Computed values

| crystal | space group | functional | average Bader volume per Pt atom [Å³] | average Bader volume per Ag atom [Å³] | average Bader volume per Au atom [Å³] |
|---|---|---|---|---|---|
| AuAgPt | C2/m, No. 12 | r2SCAN meta-GGA | 17.6 | 14.7 | 17.5 |